{"formula": "α-cristobalite SiO2(101) with 4.9 single Si-OH groups per nm²", "case": "reaction O-WCl4* + H2S → O-WCl3(SH)* + HCl (co-reactant's ligand exchange; following O-H* + WCl5 → O-WCl4* + HCl; the grafted W is bonded to one O and one OH of the surface), surface supercell of 1.63 nm²", "xc": "transition-state theory on HSE06-D3(BJ)//r2SCAN+rVV10 with a ωB97M-V cluster correction", "remark": "r2SCAN+rVV10 missed its lab check on barriers; the products lie above the transition state; the saddle may be that of another motion", "log10 of the number of barrier crossings per second per free site from the gas at 1 Torr, 100 °C": 2.3, "log10 of the number of barrier crossings per second per free site from the gas at 1 Torr, 200 °C": 2.4, "log10 of the number of barrier crossings per second per free site from the gas at 1 Torr, 300 °C": 2.4, "log10 of the number of barrier crossings per second per free site from the gas at 1 Torr, 400 °C": 2.5, "log10 k_ads→TS (k in s⁻¹) at 100 °C": 3.0, "log10 k_ads→TS (k in s⁻¹) at 200 °C": 5.2}